DFT results

DFT (PBEsol) predicts that a Co-for-Cu substitution (Co_Cu) (site 1 of 2) in Cu3SbS4 (Pmn21, #31) (1 in every 12 substituted) has a near-Fermi-level density of states (DOS, window half-width ≈ 0.4 eV) of 0.449 states/eV per atom.
DFT (PBEsol) predicts that a neutral Ba vacancy (V_Ba) in Ba2PdAu3Ga4 (P-4m2, #115) (periodic cell with 30 atoms) has a near-Fermi-level density of states (DOS, window half-width ≈ 0.4 eV) of 0.511 states/eV per atom.
DFT (r2SCAN) predicts that a Ba-for-Ca substitution (Ba_Ca) in Ca2CoC (I-42d, #122) (1 in every 12 substituted) has a near-Fermi-level density of states (DOS, window half-width ≈ 0.4 eV) of 0.587 states/eV per atom.
DFT (PBEsol) predicts that Yb2Ni4SnPb (P4/mmm, #123) (remark: doubtful: the average over energy may be far from the value at the Fermi level itself, and can even change the other way) has a near-Fermi-level density of states (DOS, window half-width ≈ 0.4 eV) of 3.659 states/eV per atom.
hybrid DFT (HSE06) gives a Hf-for-Ti substitution (Hf_Ti) (site 2 of 2) in Ti2MoAl5 (P4/mmm, #123) (1 in every 8 substituted) a near-Fermi-level density of states (DOS, window half-width ≈ 0.4 eV) of 0.396 states/eV per atom.
r²SCAN-L gives A15 Nb3Ge (Pm-3n, #223) a near-Fermi-level density of states (DOS, window half-width ≈ 0.4 eV) of 1.092 states/eV per atom.
MVS predicts that a neutral Pt vacancy (site 2 of 4) in Sc2Pt9Zn (P4/mmm) (24-atom cell) has a near-Fermi-level density of states (DOS, window half-width ≈ 0.4 eV) of 0.603 states/eV per atom.
MS0 gives Mg2ZrRh (P4mm, #99) a near-Fermi-level density of states (DOS, window half-width ≈ 0.4 eV) of 0.646 states/eV per atom.
hybrid DFT (HSE06) predicts that VW3N4 (Pmm2, #25) has a near-Fermi-level density of states (DOS, window half-width ≈ 0.4 eV) of 0.405 states/eV per atom.
AM05 gives Sc6As2SeS3 (C2, #5) a near-Fermi-level density of states (DOS, window half-width ≈ 0.4 eV) of 0.456 states/eV per atom.
r²SCAN+D3(BJ)-ATM predicts that a neutral Pt-on-Rh antisite (next to 3 Ga, 1 Pt and 8 Rh) in Rh6PtGa (C2/m) (32-atom cell) has a near-Fermi-level density of states (DOS, window half-width ≈ 0.4 eV) of 1.158 states/eV per atom.
HLE17 gives a Sn-for-Mn substitution (Sn_Mn) in MnFe2Si (Fm-3m, #225) (1 in every 8 substituted) a near-Fermi-level density of states (DOS, window half-width ≈ 0.4 eV) of 0.962 states/eV per atom, a spin polarisation in the vicinity of the Fermi level of -52.30 %, a total spin magnetic moment of the cell of 51.42 μB and a largest local magnetic moment (spin contribution) of 3.163 μB.